{"formula": "ZrTeS", "sg": "P3m1", "xc": "r2SCAN+rVV10", "reflectance (450 nm) [%]": 26, "reflectance (550 nm) [%]": 39, "reflectance (633 nm) [%]": 51, "reflectance (650 nm) [%]": 53}